First-principles data

- CsLiSeO4 in F-43m, (110) surface, 14.4 Å film: TM calculated smallest direct gap 3.820 eV
- Sr<sub>2</sub>SbBr, (001)-oriented film, thickness ≈ 10 Å, indexed as {100} in the underlying cubic cell, P substituted for the outermost Sb: HISS calculated smallest direct gap 1.936 eV
- Hf<sub>2</sub>SnS<sub>4</sub>Se<sub>2</sub> in Cm: mTASK calculated smallest direct gap 2.177 eV
- MgH<sub>2</sub>OCl<sub>2</sub> in Pnma, (001) surface plane, 5.6 Å thick layer: HSE12 calculated smallest direct gap 5.718 eV
- Al<sub>2</sub>SSe<sub>2</sub> in Imm2, (100) surface plane, 11.4 Å thick layer: HISS calculated smallest direct gap 3.820 eV
- BaCaSn in Pnma, (001) surface plane, 19.1 Å thick layer: optPBE-vdW calculated smallest direct gap 0.249 eV
- Na<sub>3</sub>H<sub>2</sub>I, (100)-oriented film, ~9 Å thick, indexed on the ordered crystal's axes, outermost Na replaced by Ag: MS1 calculated smallest direct gap 2.721 eV
- AcZnPO in P4/nmm, (100) surface plane, 10.2 Å thick layer: HSE06 calculated smallest direct gap 1.810 eV